optB88-vdW//r²SCAN+rVV10 predicts that the reaction Mo(CO)6 → Mo(CO)5* + CO* at a full inhibitor layer of butylamine (bound by BuNH2 → C4H10N* + ½ H2; 5.6 per nm²) on bare TiN(100) (1.78 nm² cell) (remark: not checked against measurements; from a constrained structure, not a true saddle) has a transition-state energy (relative to the separated reactants) of 3.76 eV and a shift of the transition-state energy by the inhibitor (inhibited less uninhibited surface, each at its best site) of 4.58 eV.

transition-state theory on HSE06-D3(BJ)//r²SCAN+rVV10 gives the reaction [C6H4N3]* + Hf(NMe2)4 → NMe2* + [C6H4N3]Hf(NMe2)3* (Hf(NMe2)4 = tetrakis(dimethylamido)hafnium) at a full inhibitor layer of benzotriazole (bound by benzotriazole + OH* → C6H4N3* + H2O; 4.2 per nm²) on a-HfO2 (6.7 OH/nm²) (1.19 nm² cell, gas at 10 Pa) (remark: not checked against measurements; a product has no bond to the surface, and might desorb; from a constrained structure, not a true saddle; one patch of a glass that a learned potential made; with estimated vibrations) a log10 of the net rate per site in s⁻¹, ignoring competing reactions (150 °C) of -30.3, a log10 of the net rate per site in s⁻¹, ignoring competing reactions (250 °C) of -26.0 and a log10 of the net rate per site in s⁻¹, ignoring competing reactions (350 °C) of -23.1.